Q: What does DFT (r2SCAN) give for KBaSiO3(OH) [P21]?
A: The distance to the convex hull is 22 meV per atom, the crystal binding energy relative to isolated atoms is 5.22 eV per atom and the density ρ is 3.66 g/cm3.